{"compound": "tetragonal Ru2Al3", "space_group": "I4/mmm", "system": "substitutional Al on the Ru sublattice paired with a single Ru vacancy", "method": "PBEsol", "remark": "the same calculation in r2SCAN missed its lab check on diffusion in compounds; uses lower magnetic states in which it wasn't relaxed", "basal-plane migration energy [eV]": 2.40, "activation energy for diffusion in the basal plane (formation + migration), stoichiometric crystal at 300 °C [eV]": 5.96, "diffusion barrier within the basal plane with the lowest metastable state along the pathway as the energy zero [eV]": 1.31, "migration energy along the c axis [eV]": 3.04, "activation energy for diffusion along c (formation + migration), stoichiometric crystal at 300 °C [eV]": 6.61}
{"compound": "clean W(110)", "system": "reaction HfCp(NMe2)3 → Hf(NMe2)3* + C5H5* (HfCp(NMe2)3 = (cyclopentadienyl)tris(dimethylamido)hafnium), 1.13 nm² cell", "method": "rev-vdW-DF2//r²SCAN+rVV10", "remark": "not checked against measurements", "reaction energy from the separated reactants to the adsorbed products [eV]": -3.17}
{"compound": "Cl* on Ir(111) with 5.8 pre-adsorbed O* per nm²", "system": "1.03 nm² cell", "method": "rev-vdW-DF2", "remark": "this method missed its lab check on clean surfaces", "adsorption energy (negative values indicate binding) [eV]": -2.95, "change in adsorption energy relative to the clean surface (positive = weaker binding) [eV]": 0.27}
{"compound": "the gas-phase reaction Hf(NMe2)3(O2CH) → Hf(NMe2)3 + O2CH", "method": "a collision-limit estimate on ωB97M-V//PBE0-D3(BJ)", "remark": "not checked against measurements; the functionals disagree widely", "log10 of an upper bound on the high-pressure rate constant in s⁻¹ at 200 °C": -44.5, "log10 of an upper bound on the high-pressure rate constant in s⁻¹ at 300 °C": -33.4, "log10 of an upper bound on the high-pressure rate constant in s⁻¹ at 400 °C": -25.5}
{"compound": "a-InGaZnO (In:Ga:Zn = 2:1:3)", "system": "O atom (bonded to 2 In and 1 Ga at 1.87 to 2.15 Å), defect-free, quenched sample 1", "method": "LAK on r²SCAN geometries", "remark": "such values missed their lab check; a learned potential made the glass", "¹⁷O quadrupole coupling C_Q (eQV_zz/h) [MHz]": 4.02}
{"compound": "unsupported (001) nanosheet comprising 6 cationic layers of orthorhombic Pbcn-Hf0.5Zr0.5O2", "system": "indexed on a 5.0 × 5.7 × 5.2 Å cell, Hf and Zr in alternate planes, with 1 H2O taken up on each face per 28 Å² cell", "method": "one-shot HSE06 on r²SCAN+rVV10 orbitals and geometries", "remark": "not checked against measurements; sensitive to the arrangement of H", "change in ionization potential relative to the bare film (from the bulk VBM, averaged over both surfaces) [eV]": -0.88}
{"compound": "gas-phase reaction SiMe3(OEt) + HF → SiMe2F(OEt) + CH4", "method": "transition-state theory on ωB97M(2)//PBE0-D3(BJ)", "remark": "not checked against measurements; the barrier from the reactants' complex may be much higher", "lg(k′/s⁻¹) at 200 °C and 100 Pa coreactant partial pressure, pseudo-first-order": -12.6, "lg(k′/s⁻¹) at 300 °C and 100 Pa coreactant partial pressure, pseudo-first-order": -10.0, "lg(k′/s⁻¹) at 400 °C and 100 Pa coreactant partial pressure, pseudo-first-order": -8.2}
{"compound": "Ga–O bond-breaking reaction of Ga(OH)2(H2O)-OGa(OH)2(H2O) (Ga2O3 cluster model) in water with NH2OH as the O-nucleophile", "system": "3 further explicit waters, etchant at 1 mol/L, a path on which the metal first binds the new group", "method": "PBE0-D3(BJ)/SMD//B3LYP-D4", "remark": "this method missed its lab check; includes the metal's uptake of water; the metal may hold too few waters; forms with a further bridge, which can be much lower, were left out", "reactant-complex free energy at 25 °C, referenced to the free reactants [kJ mol⁻¹]": -20.6, "Gibbs free energy of the first transition state (Ga-O bond formation and H transfer) relative to the separated reactants at 25 °C [kJ mol⁻¹]": 20.4, "ΔG(INT1) at 25 °C relative to separated reactants (scissile bond intact, incoming non-water ligand coordinated to the metal) [kJ mol⁻¹]": 0.4, "Gibbs free energy change from the isolated reactants to the second transition state (involving 2 H transfers) at 25 °C [kJ mol⁻¹]": 8.1, "second-intermediate free energy referenced to the free reactants (bond not yet broken, entering group other than water bonded to the metal, 25 °C) [kJ mol⁻¹]": -19.1, "free energy of the third transition state (Ga-O bond breaking) with respect to the isolated reactants at 25 °C [kJ mol⁻¹]": 9.1}
{"compound": "gas-phase reaction Cu(iPr-amd) → CuH + CH3CH(CH3)NC(CH3)NC(CH3)CH3", "system": "iPr-amd: N,N'-diisopropylacetamidinate", "method": "optB88-vdW//PBE0-D3(BJ)", "remark": "the same calculation in ωB97M-V missed its lab check on main-group barriers; the saddle lies below the separated products", "single-step activation enthalpy at 298 K [kJ mol⁻¹]": 33.2}
{"compound": "loss of NH2 from gas-phase VO(NH2)3⁺ to form VO(NH2)2⁺", "method": "ωB97M-V//ωB97X-D3(BJ)", "remark": "not checked against measurements", "dissociation energy D_0 [eV]": 2.42}
{"compound": "amorphous In-Ga-Zn oxide (In:Ga:Zn = 4:2:3)", "system": "O atom (bonded to 2 In and 2 Zn; 3.68 Å from the defect) at interstitial H (charge -1; as H on metal; nearest metals Ga at 1.8 Å, In at 1.8 Å, Zn at 2.5 Å, In at 2.8 Å and Ga at 2.8 Å)", "method": "r²SCAN", "remark": "not checked against measurements; a learned potential made the glass; usually not the lowest form at this charge; without the cell's charged background, about 0.2 eV higher per unit of positive charge; with the core hole its sign may differ", "initial-state O 1s core-level shift (CLS) from the mean O binding energy in the defect-free film [eV]": 0.30, "O 1s binding energy shift in the initial-state approximation, relative to the same atom without the defect [eV]": 0.04}
{"compound": "amorphous In-Ga-Zn oxide (In:Ga:Zn = 1:3:6)", "system": "H atom (of a hydroxyl; nearest O at 1.013 and 1.61 Å; its O has Ga at 2.01 Å (which has 4 O), Zn at 2.07 Å (4 O), In at 2.27 Å (5 O)) at interstitial H (charge +1; as a hydroxyl; nearest metals Ga at 2.4 Å, In at 2.6 Å, In at 2.6 Å, Zn at 2.7 Å and Zn at 2.9 Å)", "method": "r²SCAN", "remark": "such values missed their lab check, which had only other elements; a learned potential made the glass", "²H NMR quadrupolar coupling parameter C_Q [MHz]": 0.163, "asymmetry parameter η of the electric field gradient tensor": 0.02}
{"compound": "added Cs atom in organosilicate glass (SiCOH), methyl-to-silicon ratio 2:3", "system": "Fermi level at mid-gap", "method": "DD-PBE0 on r²SCAN geometries", "remark": "not checked against measurements; the glass is a bond-switching model", "charge state with the lowest formation energy [e]": 1}
{"compound": "beta-Si3N4", "space_group": "P63/m", "system": "interstitial Pd", "method": "r²SCAN with HSE06 band edges", "remark": "a lower state may be missing; less sure for a partly filled d or f shell; the host's gap may be too narrow", "(2+/+) charge transition level above the VBM [eV]": 0.68, "(2+/+) charge transition level below the CBM [eV]": 5.08, "(+/0) charge transition level above the VBM [eV]": 1.80, "(+/0) charge transition level below the CBM [eV]": 3.97, "(0/2-) charge transition level above the VBM [eV]": 5.08, "(0/2-) charge transition level below the CBM [eV]": 0.68}
{"compound": "Si", "system": "Co_Si defect, in its lowest form at each charge", "method": "HSE06", "change in charged-state formation energy at EF = VBM, q = -2, hydrostatic ΔV/V = -1.5% [meV]": -4, "change in charged-state formation energy at EF = VBM, q = -2, hydrostatic ΔV/V = +1.5% [meV]": -1, "strain-induced shift in formation energy for the lowest-energy defect orientation, uniaxial stress along [110], -1% strain, q = -2, EF = E_VBM [meV]": -151, "strain-induced shift in formation energy for the lowest-energy defect orientation, uniaxial stress along [110], +1% strain, q = -2, EF = E_VBM [meV]": -81}
{"compound": "transition state for the gas-phase abstraction reaction MoO2I2 + SiCl3 → MoO2I + SiCl3I", "system": "doublet path", "method": "ωB97X-D3(BJ)", "imaginary-mode wavenumber (magnitude) [1/cm]": 149, "Σq_Hirshfeld (atoms of reactant 1) [e]": 0.01, "net spin population (α − β) on the first reactant moiety": 0.32}
{"compound": "(100) twin boundary of monoclinic ZrO2", "method": "HSE06", "remark": "from thin grains and few k-points, so it can be tenths of an eV off", "theoretical energy gap Eg [eV]": 5.23, "topmost occupied level with respect to the bulk VBM [eV]": 0.01, "lowest unoccupied level relative to the bulk conduction band minimum [eV]": 0.00}
{"compound": "tetragonal HfSiO4", "space_group": "I41/amd", "system": "migration of the nitrogen interstitial, path: the lowest for long-range travel along one line, charge -3", "method": "PBEsol", "remark": "not checked against measurements", "diffusion energy barrier [eV]": 1.47}
{"compound": "sinoite (Si2N2O)", "system": "V_Si defect, charge -1, spin 1/2, about C1 symmetry", "method": "HSE06", "remark": "this charge is never the stable one", "total net spin on nitrogen atoms [electrons]": 0.89, "total net spin on oxygen atoms [electrons]": 0.09, "total net spin on silicon atoms [electrons]": 0.01}
{"compound": "*SiCl3I → *SiCl2I + *Cl on t-WSi2(112) (tetragonal phase, Si-terminated)", "method": "rev-vdW-DF2", "remark": "this method missed its lab check", "ETS − EIS, with the adsorbed reactant as initial state [eV]": 0.51, "ETS − E(gas-phase reactant) [eV]": -0.01}
{"compound": "aqueous acid–base equilibrium [MoO2Cl2(H2O)2] ⇌ H⁺ + [MoO2Cl2(OH)(H2O)]⁻", "method": "r²SCAN-D4/SMD//B3LYP-D4 with 12 explicit outer waters", "remark": "the same calculation in ωB97M-V/SMD missed its lab check; the method's mean absolute error on like measurements is 2.6 log units", "−log Ka at 25 °C": -1.6}
{"compound": "amorphous form of InGaZnO4", "system": "Zn atom (bonded to 4 O; 3.88 Å from the defect) at interstitial H (charge +1; as a hydroxyl; nearest metals Ga at 2.4 Å, Ga at 2.5 Å, Zn at 2.7 Å, Ga at 3.0 Å and Ga at 3.1 Å)", "method": "LAK on r²SCAN geometries", "remark": "such values missed their lab check; a learned potential made the glass; the sign means little, as η is near 1", "zinc-67 quadrupolar coupling C_Q [MHz]": 21.0}
{"compound": "gas-phase reaction WCl5(CO) → WCl5 + CO", "method": "PBE0-D3(BJ)", "reactant W-C distance to the leaving group [Å]": 2.174, "total Wiberg-Mayer bond index to the leaving ligand": 0.54, "relaxed force constant of the bond that breaks [N/m]": 128, "net Bader charge on the leaving group in the reactant [e]": -0.01, "vertical bond dissociation energy, electronic energy only [kJ mol⁻¹]": 98}
{"compound": "non-crystalline Ga-Zn oxide of metal composition Ga:Zn = 2:1", "system": "Zn atom (bonded to 4 O; 2.50 Å from the defect) at interstitial H (charge +1; as a hydroxyl; nearest metals Ga at 2.4 Å, Zn at 2.5 Å, Zn at 2.5 Å, Ga at 2.7 Å and Ga at 2.8 Å)", "method": "LAK on r²SCAN geometries", "remark": "such values missed their lab check; a learned potential made the glass", "zinc-67 quadrupolar coupling C_Q [MHz]": 21.0}
{"compound": "short-circuited RhAl/BaTiO3/RhAl (001) heterostructure with Rh-terminated RhAl and with BaTiO3 in the tetragonal P4mm phase", "system": "17 cation planes thick, ending in BaO, CsCl-type RhAl strained to fit the film, abrupt single-domain model", "method": "LDA on r²SCAN+rVV10 geometries", "remark": "the same calculation in r2SCAN+rVV10 missed its lab check; the electrode is strained by up to 5.7%; a band edge may be pinned at the Fermi level; includes any change in the interface's bonding", "change in electron Schottky barrier height on polarization reversal (P away from minus toward the electrode) [eV]": -0.05}
{"compound": "gaseous MoCl5(NCO)", "system": "name: pentachloro(isocyanato)molybdenum", "method": "binary-encounter-Bethe (BEB) theory on Hartree-Fock orbitals with an ωB97M-V threshold", "remark": "not checked against measurements; Hartree-Fock's electronic state may differ from DFT's", "peak total electron-impact ionisation cross-section [Å²]": 22.2, "electron ionization (EI) cross-section peak energy [eV]": 78}
{"compound": "antipolar orthorhombic Hf0.5Zr0.5O2 (space group Pbca) with substitutional germanium at 6.25% of cation sites and charge-uncompensated vacancies at 3.12% of O sites", "system": "stress-free, one quasi-random Hf15Zr15Ge2O62 cell", "method": "r²SCAN+rVV10", "mean net Bader charge of Ge [e]": 1.36, "mean net Bader charge of Hf [e]": 2.72, "mean net Bader charge of Zr [e]": 2.69, "mean net Bader charge of O [e]": -1.35}
{"compound": "orthorhombic TiSi2", "space_group": "Cmcm", "system": "H bound to the Ti vacancy, H next to 2 Si and 2 Ti, including the vacancy's formation, H taken from H2 gas, removed Ti referred to the pure element", "method": "PBEsol on rescaled r²SCAN geometries", "remark": "not checked against measurements", "heat of solution without zero-point correction [eV]": 3.47, "solution energy E_sol with r²SCAN ZPE [eV]": 3.51}
{"compound": "4H-SiC", "system": "(O_C + V_C) complex, in its lowest form at each charge", "method": "r²SCAN", "remark": "not checked against measurements", "(+/0) charge transition level above the VBM [eV]": 1.40, "rate of change with pressure of ET − EV for the (+1/0) level [meV/GPa]": 5, "pressure coefficient of the depth of the (+1/0) charge transition level below the conduction band edge [meV/GPa]": -3}
{"compound": "gas-phase reaction MoOF4 + Si(OH)2(OSiH3)2 → Mo(OSi(OH)(OSiH3)2)(OH)F4", "system": "second reactant: a molecular model of a geminal silanol; surface modeled: silica", "method": "ωB97M-V//ωB97X-D3(BJ)", "Eckart tunneling correction factor for the highest transition state at 100 °C": 4.3, "Eckart tunneling correction factor for the highest transition state at 200 °C": 2.3, "Eckart tunneling correction factor for the highest transition state at 300 °C": 1.7, "Eckart tunneling correction factor for the highest transition state at 400 °C": 1.5}
{"compound": "bare TiN(100) slab", "system": "full inhibitor layer of chlorotrimethylsilane (bound by SiMe3Cl → SiC3H9* + Cl*), 1.78 nm² cell, 2.2 molecules per nm²", "method": "r²SCAN+rVV10", "remark": "its electronic state is in doubt", "⟨d(Si–Ti)⟩ for bonds to the surface [Å]": 2.66, "mean fragment charge (Bader) for the largest adsorbed piece of a molecule [e]": -0.25, "Δμz of the cell relative to the uninhibited surface, with z along the outward normal and positive meaning positive end outward [e Å]": -1.74}
{"compound": "wurtzite Al0.75Sc0.25N with 6.25% Zn on the cation sublattice compensated by V_N on 2.08% of N sites", "system": "stress-free, one quasi-random Al33Sc12Zn3N47 cell, lowest unconstrained path found for polarization reversal in 48 formula units", "method": "r²SCAN+rVV10", "V‡ per cation site [Å3]": 22.89, "c/a ratio at the saddle point": 1.524, "theoretical energy gap (at the transition state) [eV]": 1.64}